First-principles data

## Li₃In (Fm3̄m, no. 225)
DFT-PBE results
mean atomic volume: 18.3 Å^3/atom

## YGaAl₂O₆ (R32, no. 155), ε_biax = +1% in the (0001) plane
DFT-PBE results
mean atomic volume: 10.8 Å^3/atom

## In₂GaAs₃ (P3m1, no. 156), ε_biax = +1.5% in the (0001) plane
DFT-PBEsol results
mean atomic volume: 26.9 Å^3/atom

## Co₃Te₄ (Fd3̄m, no. 227), ε_biax = +3% in the (001) plane
DFT-PBE results
mean atomic volume: 21.6 Å^3/atom